With MS-PBEl, we obtain for La4SnPbGe4 (P4/m) a volume per atom of 26.6 Å³/atom.
With DFT (LDA), we obtain for the (110) Cu2HgGeS2Se2 surface (Fmm2) (5.6 Å film) an ionization energy of 5.77 eV.
Calculations on YCoSb2 (P4/nmm) with PBEsol+SOC yield a magnetization M of 0.22 Bohr magnetons per atom.
Calculations on ZrTi2Sn2S10 (P3m1) with HSE06+D3(BJ) yield a theoretical width of the largest electronic gap close to E_F of 1.224 eV and a theoretical HOMO-LUMO energy gap ΔE_HL of 1.224 eV.
Calculations on Sc2Zn3Ge (Fmmm) with DFT-HSE06 yield a theoretical band-gap energy of 0.00 eV.
With PBEsol+SOC, we obtain for Np2Pd2In (P4/mbm) (remark: not the ground state) a magnetization M of 1.35 Bohr magnetons per atom.
Calculations on the (110) K3BAs2 surface (C2/c) (19.0 Å film) with DFT-HSE06 yield a surface energy σ of 0.22 J/m2.
Calculations on the (110) Ca5Zn4Ge surface (P4/mmm) (10.1 Å film) with DFT-HSE06 yield a theoretical band-gap energy of 0.00 eV.